Simulation summary

monoclinic ZrO<sub>2</sub>(-111) hydroxylated to 4.5 bridged OH groups/nm², Zr atom (in Br3Zr; bonded to 3 Br, and to 3 O of the surface) of the adsorbed product of the step O-H* + ZrBr4 → O-ZrBr3* + HBr, coverage 0.75 per nm²
functional: PBEsol ΔSCF on r2SCAN+rVV10 geometries
remark: its lab check passed, but had no case like this; its calibration, in a metal, may not carry over; the product may have lower forms; less sure for a transition metal in a compound
Zr 3d5/2 binding energy (referenced to the vacuum level of the adsorbate-free surface, calibrated to one measured line): 186.06 eV